WC run on L12 PtNi3, +2% biaxial (111) strain at constant perpendicular cell length finished: density of states within about 0.2 eV of the Fermi level = 1.644 states/eV per atom, mean Fermi velocity = 2.500 10⁵ m/s, spin polarisation near the Fermi level = -65.49 %, largest spin moment on one atom = 0.741 μB, magnetocrystalline anisotropy (positive for an easy axis) = 0.086 meV/atom, magnetocrystalline anisotropy per volume (positive for an easy axis) = 1.139 MJ/m³
r²SCAN run on CuAu5In2 in Pmm2, +1% biaxial strain in the (010) plane finished: longest distance from In to its first shell of neighbours = 3.056 Å, strain normal to the (010) plane = -1.515 %
PET-OMat-S (machine-learned potential) run on orthorhombic Ir1 Rh5 Ta1 W1 in Amm2 finished: shear modulus (Hill average) = 136.9 GPa, Young's modulus (Hill average) = 352.1 GPa, Poisson's ratio (Hill average) = 0.286, longitudinal speed of sound in a polycrystal = 5.473 km/s, transverse speed of sound in a polycrystal = 2.998 km/s, elastic Debye temperature = 407.2 K
SevenNet-0 (machine-learned potential) run on rhombohedral Al7 P5 Sb2 in R3m (remark: without LO-TO splitting) finished: highest zone-center phonon = 421 cm-1